DFT results

Calculations on TiCs2F2I4 [No. 12] with PET-MAD-S 1.6 (machine-learned potential) yield a lowest ω_opt(Γ) (< 0 if imaginary) of 10.01 1/cm. With hybrid DFT (HSE06), we obtain for GaFe2AgTe4 [No. 1] (remark: not the ground state; doubtful: it includes the strain energy of another functional's geometry) a ΔE vs. I-42m order of 13.08 meV per atom. With PET-OMAD-S+D3(BJ) (machine-learned potential), we obtain for AgSbS16F6 [No. 15] (1.5 GPa) (remark: without LO-TO splitting) a highest Γ-point phonon frequency of 623 1/cm. Calculations on Mg4FeHf [No. 216] with DFT-PBEsol (remark: not the ground state) yield a volume of 19.4 Å^3/atom.